Computed values

According to r²SCAN, Ba2AgCuP2 in P-6m2 has an atomic volume of 24.9 Å3/atom.